## initially bare Al(111), then modified (added O: 10.9 per nm²), recoil ejection of Al from the surface, kick along the outward normal to the Al atom, which has 9 Al-Al and 3 Al-O bonds to the surface and lies 0.68 Å below the highest atom, 0.83 nm² cell at 0 K, one trajectory after a recoil of 9.519 eV
r²SCAN molecular dynamics results
site-projected magnetic moment of the Al (atomic spheres) at 6.62 fs: 0.00 μ_B
site-projected magnetic moment of the Al (atomic spheres) at 13.46 fs: 0.00 μ_B
site-projected magnetic moment of the Al (atomic spheres) at 19.24 fs: 0.20 μ_B
site-projected magnetic moment of the Al (atomic spheres) at 26.53 fs: 0.18 μ_B
site-projected magnetic moment of the Al (atomic spheres) at 33.54 fs: 0.00 μ_B
site-projected magnetic moment of the Al (atomic spheres) at 43.32 fs: 0.00 μ_B